Simulation summary

GaNaGeO4 [R3], (10-10) surface by r2SCAN meta-GGA (remark: may be polar) => γ_surf 1.18 J/m^2
Cs2TeO4 [Pnma], (001) surface by r2SCAN meta-GGA => γ_surf 0.20 J/m^2
CoNi3Si8 [Pm-3m], (100) surface, no spin by r2SCAN meta-GGA => γ_surf 1.95 J/m^2
Bi4InMg5 [P-3m1], (01-12) surface by r2SCAN+rVV10 => γ_surf 0.46 J/m^2
Pt8OsCo23 [Amm2], (011) surface by r2SCAN meta-GGA => γ_surf 2.07 J/m^2
La5Sc3Ti3O18 [P-1], (100) surface by r2SCAN meta-GGA => γ_surf 1.25 J/m^2
Pd4LaBaGeSi3 [P4/mmm], (001) surface by r2SCAN meta-GGA => γ_surf 0.83 J/m^2
Ti3Sr4GeO12 [R-3m], (10-11) surface by r2SCAN meta-GGA => γ_surf 1.46 J/m^2